- O-vacancy defect in an a-In-Ga-O film composition of In:Ga = 1:2 (atomic): r²SCAN (remark: a learned potential made the glass; not checked against measurements; the RPA puts such levels lower in energy; some of its traps are shallow in r2SCAN, and may ionise in a larger cell) SD of the (+2/0) CTL over sites 0.48 eV, SD of the (+2/0) CTL over sites, with any downhill hop taken in both charge states 0.40 eV, standard deviation over sites of the +2/0 transition level, both charges at one site 0.40 eV
- N2H4 on bare NiSi(010), Miller indices referred to the Pnma cell with b as the short axis, coverage 0.89 per nm², intact: r2SCAN+rVV10 (remark: not checked against measurements; the thin slab distorts; the surface is metastable, as it has a lower form; at best metastable, as a reacted form is lower in r2SCAN+rVV10) adsorption energy (negative if bound) -1.61 eV
- product complex of the gas-phase ligand exchange Ru(C2H5)Cp(CO)2 + AlH3 → RuHCp(CO)2 + AlH2(C2H5), singlet: ωB97X-D3(BJ) Al-C bond distance (bond that forms during the reaction) 1.97 Å, bond order (Mayer) of the Al–C bond formed on going from reactants to products 1.00
- reaction CH3OH* + Cl* → CH3O* + HCl* on Rh(111) precovered with 6.0 Cl per nm², 1.01 nm² cell: rev-vdW-DF2 (remark: this method missed its lab check on clean surfaces' barriers) E_act vs. separately adsorbed reactants 1.63 eV, reverse reaction barrier with respect to separately adsorbed products 0.52 eV